First-principles data

isolated Cr adatom at the B-type step (triangular microfacet) on Rh(111)
functional: RPBE
remark: the same calculation in r2SCAN+rVV10 missed its lab check on metal adatoms
adsorption energy of the adatom attached to the step from the lower terrace, free-atom reference (negative = bound): -3.349 eV

Ta/Al(100), single adatom at a close-packed step
functional: RPBE
remark: the same calculation in r2SCAN+rVV10 missed its lab check on metal adatoms; the adatom is metastable, as it's lower once it enters or rearranges the surface
adsorption energy of the adatom attached to the step from the lower terrace, free-atom reference (negative = bound): -5.178 eV

a single Ag adatom at a B step (with a triangular microfacet) of Au(111)
functional: RPBE
remark: the same calculation in r2SCAN+rVV10 missed its lab check on metal adatoms
adsorption energy of the adatom attached to the step from the lower terrace, free-atom reference (negative = bound): -1.971 eV